Calculations on intermetallic TiTa15 (space group Pm-3m) with HSE yield a V/N of 18 A^3/atom.

With B1WC, we obtain for SiGe (space group P4122) a computed Eg of 1.0 eV. Experimentally, Si0.5Ge0.5 (alloy, amorphous) has an optical gap of 1.45 eV (film, hydrogenated a-Si,Ge:H, about 50 at.% Ge, glow discharge, Tauc plot).

Calculations on calcium zinc silicide (CaZnSi) (space group P-6m2) with LDA yield a V/N of 20 A^3/atom.

Calculations on CaPdSn6 (space group P4/mmm) with AM05 yield a DOS near EF (about ±0.2 eV) of 0.502 states/eV per atom.

With GGA-PBEsol, we obtain for Au2HgSnSSe3 (space group Cm) (at the lattice parameters of Ag2HgSnSSe3) (remark: doubtful) an average nearest-neighbor distance ⟨dNN⟩ of 2.501 Å.

Calculations on MoP2 (space group Cmc21) (+1.5% uniaxial strain along [100]) with r2SCAN+D3(BJ) yield a V/N of 15 A^3/atom.

With r²SCAN, we obtain for Al5N3PAs (space group R3m) (pressure: 10 GPa) (remark: doubtful: the cell's symmetry or starting geometry may have kept it from a lower structure) a DOS near EF (about ±0.2 eV) of 0.121 states/eV per atom.

Calculations on vanadium tungsten boride (VWB2) (space group Amm2) with HSE (remark: doubtful: it includes the strain energy of another functional's geometry) yield an E_form of -0.7 eV per atom.

With HSE, we obtain for lanthanum platinum tin silicide (LaPtSn2Si) (space group I4mm) a V/N of 23 A^3/atom.

With r2SCAN+D3(BJ), we obtain for mercury bromide (HgBr2) (space group Cmc21) (pressure: 3 GPa) (remark: doubtful; without LO-TO splitting) a maximum zone-center phonon frequency (no LO-TO splitting) of 167 cm^-1.

With HSE12s, we obtain for La3Sc3P2As3Sb (space group Cm) a computed Eg of 0.0 eV.

Calculations on GeSiO4 (space group Fdd2) (uniaxially strained by +3% along [001], zero transverse strain) with r2SCAN0 yield a computed Eg of 7.3 eV.